First-principles data

P on Ta's site in amorphous Ni50Ta50, mean over sites by PBEsol on r2SCAN geometries (remark: not checked against measurements; a learned potential made the glass; only 2 sites gave a value) -> substitutional energy with respect to bulk phosphorus and bulk tantalum -1.43 eV
the reaction Ru(PhEt)* → Ru(cyclo[C(CH2CH2)CHCHCHCHCH])* + H* on Ru(10-15) precovered with 13.3 O per nm², 1.35 nm² cell, PhEt: ethylbenzene by r2SCAN+rVV10//rev-vdW-DF2 (remark: the same calculation in rev-vdW-DF2 missed its lab check on clean surfaces' barriers; the surface itself rearranges; the search may have missed a lower arrangement of the layer) -> activation energy (E$_{a}$) relative to the adsorbed reactant state 2.21 eV
wurtzite AlN (P63mc), Be on Al's site next to Ti on Al's site, charge +1, spin 1/2, about Cs symmetry, nucleus: N with 4 Al at 1.89 Å, 2.89 Å from the atom with the most spin by DD-PBE0 on HSE06 geometries -> isotropic part of the nitrogen-14 hyperfine tensor 3.48 MHz, axial part b of the ¹⁴N hyperfine interaction (A∥ = a$_{iso}$ + 2b) 2.55 MHz, ¹⁴N quadrupole coupling constant e²qQ/h 0.22 MHz, local spin population from Voronoi analysis 0.044 electrons
RhAl (Pm-3m), Cr migration by the vacancy mechanism, on Al's site, paired with a vacancy of Al by r2SCAN meta-GGA -> Bader charge of Cr in the lowest-energy configuration 0.91 e, μ(Cr) in the lowest-energy state 3.12 μB, relaxation volume Ω$_{rel}$ of the lowest-energy state -4.6 Å^3, minimum Cr-Rh distance in the ground state 2.59 angstrom, minimum Cr-Al distance in the ground state 2.94 angstrom
free-standing wurtzite (P6_3mc) ZnO(0001) slab with 6 cation layers, 2×2 lateral cell of 36 Å², positive face decorated with OH⁻ and negative face with H⁺, 4 per face per cell by r2SCAN+rVV10 (remark: not checked against measurements; without spin, though a triplet is lower in r2SCAN+rVV10) -> interlayer separation Δz between cation planes 1 and 2 (plane 1 at the positive polar surface) 2.830 angstrom, interlayer separation Δz between cation planes 2 and 3 (plane 1 at the positive polar surface) 2.650 angstrom, interlayer separation Δz between cation planes 3 and 4 (plane 1 at the positive polar surface) 2.611 angstrom, interlayer separation Δz between cation planes 4 and 5 (plane 1 at the positive polar surface) 2.608 angstrom, interlayer separation Δz between cation planes 5 and 6 (plane 1 at the positive polar surface) 2.604 angstrom
amorphous In$_{2}$O$_{3}$, O atom (bonded to 4 In at 2.20 to 2.31 Å), pristine, quenched model 6 by r2SCAN with semicore states (remark: such values missed their lab check; a learned potential made the glass) -> electric quadrupole coupling constant C_Q of the O-17 nucleus 1.95 MHz
parallel bilayer of MoSi$_{2}$N$_{4}$ sliding from AbBcBbA BcCaCcB to AbBcBbA CaAbAaC stacking, +2% in-plane biaxial strain, sites labeled bottom to top, uppercase for anions and lowercase for cations by optB86b-vdW (remark: the same calculation in r2SCAN+rVV10 missed its lab check) -> width of a shear domain wall in the Frenkel–Kontorova model 6.69 nm
gaseous MgH(OiPr), name: hydrido(isopropoxo)magnesium by binary-encounter-Bethe (BEB) theory on G0W0 levels//ωB97X-D3(BJ) (remark: not checked against measurements) -> electron-impact total ionization cross section (TICS) at 10 eV 0.0653 Å², electron-impact total ionization cross section (TICS) at 12 eV 0.735 Å², electron-impact total ionization cross section (TICS) at 15 eV 2.44 Å², electron-impact total ionization cross section (TICS) at 20 eV 5.78 Å², electron-impact total ionization cross section (TICS) at 30 eV 10.2 Å², electron-impact total ionization cross section (TICS) at 50 eV 13.6 Å²